First-principles data

We ran TM on WPtAg (P4/nmm) (biaxially strained by -2.4% in the (001) plane) and found that its density of states within about 0.2 eV of the Fermi energy is 0.483 states/eV per atom, its energy relative to the unstrained structure is 24.46 meV/atom and its half-trace of the in-plane stress tensor (compression negative) is -9.652 GPa.
We ran HSE on Cs2CaMgF6 (Fm-3m) and found that its calculated Eg (direct) is 9.484 eV.